Calculated properties

HSE06 ΔSCF on r2SCAN geometries gives an In atom (with a share of the trapped electrons; neighbours O at 2.09, 2.15, 2.22 and 2.28 Å; nearest metal In at 2.68 Å; 4.54 Å from the defect) at an O vacancy holding one H (charge -1; as H on metal; the missing O was bonded to 1 In, 1 Ga and 1 Zn; nearest metals Ga at 1.8 Å, Zn at 1.9 Å, In at 2.6 Å, Ga at 2.8 Å and Ga at 3.4 Å) in reduced-density amorphous InGaZnO4 (ρ = 5.53 g cm⁻³) (remark: not checked against measurements; a learned potential made the glass; metals trap two of the electrons, and in HSE06 such forms are almost never as stable as charge +1; without the cell's charged background, about 0.2 eV higher per unit of positive charge) a core-electron binding energy shift ΔCEBE of In 3d from the In mean in the defect-free film of -0.25 eV.